Computed values

## N1 Ti1 [Fm-3m, #225], pulled along [100] under a steady isostatic pressure of 8 GPa, otherwise free to deform, stress and strain zeroed after pressurization
RPBE results
remark: past the first instability in r2SCAN
true stress at 10% tensile strain: 32.3 GPa
true stress at 12.5% tensile strain: 34.2 GPa
true stress at 15% tensile strain: 34.6 GPa
true stress at 17.5% tensile strain: 34.1 GPa
true stress at 20% tensile strain: 33.0 GPa